First-principles data

crystal  symmetry  case  theory  result  lab value
trigonal TaSiC2  P3m1, trigonal  +1% (10-10) biaxial strain  SevenNet-l3i5 (machine-learned potential)  mean atomic volume 12.5 Å³/atom  -
CrReO6  P4/mmm  at 10 GPa  PBE  mean atomic volume 12.2 Å³/atom  -
trigonal ordered Mg0.125Zn0.875O  P3m1, trigonal  -3% equibiaxial strain in (0001), other strain components zero  LDA  calculated minimum direct band gap 0.901 eV  -
RhPt  R-3m  -1.6% biaxial strain in the (0001) plane  PET-MAD-S 1.6 (machine-learned potential)  lowest q = 0 optical phonon frequency ν_opt (minus sign if imaginary) 124.0 cm-1  -
hexagonal V2STe2  P-6m2, hexagonal  -  PBEsol  cell parameter a 3.756 angstrom; c-axis length 8.705 angstrom; mass density 6.076 g/cm3; average nearest-neighbor distance 2.488 angstrom; shortest S–neighbor distance in the first coordination shell 2.168 angstrom; maximum first-shell bond length around sulfur 2.168 angstrom  -
hexagonal Nb2FeCo3  P63/mmc, hexagonal  -  PBE  cell parameter a 4.817 angstrom; c-axis length 7.694 angstrom  -
wurtzite ZnSe  -  -  HSE06@PBE  calculated energy band gap 2.34 eV  band gap 2.83 eV (wurtzite)
tetragonal TiSi  P4/nmm, tetragonal  -  r2SCAN  mass density 4.193 g/cm3; average nearest-neighbor distance 2.691 angstrom; cell parameter a 2.720 angstrom; c-axis length 8.130 angstrom; ⟨d_NN⟩ (Si site, 12-fold coordination) 2.750 angstrom  TiSi (FeB type, Pnma): density 4.34 g/cm³